Computed values

Sr5Ru19P12 (P-62m) / r²SCAN / shear elastic modulus: 74 GPa / E: 196 GPa
MgCu₂SiSe₄ (#121) / r2SCAN+rVV10 / shear elastic modulus: 26 GPa / E: 69 GPa
CrTiBr6 (P-31c) / r2SCAN+U+rVV10 / shear elastic modulus: 10 GPa / E: 26 GPa
ordered PbHf₀.₅Zr₀.₅O₃ (#146) / r²SCAN / shear elastic modulus: 59 GPa / E: 145 GPa
CdAl4P4Se (R3m) / r²SCAN / shear elastic modulus: 41 GPa / E: 106 GPa
GaSr₃P₃ (#64) / r2SCAN+rVV10 / shear elastic modulus: 30 GPa / E: 75 GPa
CrSb₂S₄Br (#12) / r²SCAN / shear elastic modulus: 19 GPa / E: 46 GPa
Zr₃AlN₂ (#194) / GGA-PBEsol / shear elastic modulus: 117 GPa / E: 287 GPa
LaSc2Te4 (Pnma) / r2SCAN+rVV10 / shear elastic modulus: 29 GPa / E: 74 GPa
Ga₃Ca₄Ge (#25) / r²SCAN / shear elastic modulus: 30 GPa / E: 72 GPa
VMn₇Ba₁₆O₃₂ (#12) / r2SCAN+U / shear elastic modulus: 47 GPa / E: 122 GPa
Ir₅Y₂B₄ (#69) / r²SCAN / shear elastic modulus: 121 GPa / E: 309 GPa
ordered In₁.₇₅Ga₀.₂₅V₂O₇ (#5) / r2SCAN+U / shear elastic modulus: 47 GPa / E: 126 GPa
GaTi₃C (#63) / GGA-PBEsol / shear elastic modulus: 111 GPa / E: 270 GPa
Pr₃Si₆N₁₁ (#100) / r2SCAN+rVV10 / shear elastic modulus: 109 GPa / E: 267 GPa
Sn₉TiO₂₀ (#12) / r²SCAN / shear elastic modulus: 100 GPa / E: 259 GPa